Simulation summary

| Compound | Space group | Case | Method | Remark | E_f [eV/atom] |
|---|---|---|---|---|---|
| ScCuCr2S4 | #123 | - | PET-OMat-S (machine-learned potential) | - | -0.61 |
| CuNi | #129 | - | PBEsol | doubtful: it includes the strain energy of another functional's geometry | 0.04 |
| In3AlN3As | P3m1 | - | PBEsol | - | -0.15 |
| CoNiAl2 | #123 | - | AM05 | doubtful: it includes the strain energy of another functional's geometry | -0.63 |
| FeMo2 | #164 | 42% unlike-species pairs, P-3m1 ordering | LDA | doubtful: it includes the strain energy of another functional's geometry | 0.13 |
| GeSi2C2 | #160 | - | rVV10 | - | 0.08 |
| BaMnZn2 | #123 | magnetic ordering: ferromagnetic | LAK | doubtful: it includes the strain energy of another functional's geometry | 0.03 |
| Ga2Ge4O11 | #2 | - | r²SCAN+rVV10 | doubtful: it includes the strain energy of another functional's geometry | -1.84 |
| TiVGe2Si2 | #22 | - | PET-OMAD-S (machine-learned potential) | - | -0.48 |
| In3Al2N4Sb | #8 | - | LDA | doubtful: it includes the strain energy of another functional's geometry | -0.49 |
| In4TeSe2S | #156 | - | SevenNet-l3i5+D3(BJ) (machine-learned potential) | - | -0.45 |
| ordered W0.5Mo0.5O3 | #4 | - | PBE | - | -2.06 |
| Zr6FeTe2 | #189 | - | MACE-MPA-0 (machine-learned potential) | - | -0.54 |
| Nb2GeAs | #194 | - | PBEsol | - | -0.41 |
| InCuO | #67 | - | PBEsol | - | -0.45 |
| TiNiSi2 | #123 | - | PBE | doubtful: it includes the strain energy of another functional's geometry | -0.51 |